DFT results

DFT (r2SCAN) run on Zn3S2Se in Cm, neutral Zn vacancy (site 1 of 6), 36-atom cell (remark: doubtful: the moment doesn't fit the electron count, so bands are partly filled on this k-mesh) finished: cell spin magnetic moment = 0.500 μ_B, largest local spin magnetic moment μ_spin = 0.054 μ_B
DFT (PBE) run on MgCdZn4O6 in P3m1, In substituting for Zn (site 4 of 4), 1 in 12 finished: unit cell dimension a = 3.348 Å, unit-cell edge length c = 16.38 Å, average nearest-neighbor distance at the 4-coordinate dopant site = 2.108 Å, change in average atomic volume = 2.056 %